Computed values

crystal & case & method & remark & adsorbate-induced vacuum level shift relative to the adsorbate-free surface [eV] \\
\hline
hydroxylated monoclinic HfO2 (001) facet with 7.6 μ-OH groups per nm² & intact adsorbed NH3, 0.95 nm⁻² coverage & r2SCAN on r2SCAN+rVV10 geometries & - & -0.65 \\
α-cristobalite SiO2(101) with 4.9 single silanols per nm² & adsorbed product of the step O-Sb(OEt)2* + H → O-Sb(OEt)* + EtOH (earlier: Sb(OEt)3 binds at O-H and loses OEt as EtOH), coverage 0.61 per nm² & r2SCAN on r2SCAN+rVV10 geometries & the product may have lower forms & -0.06 \\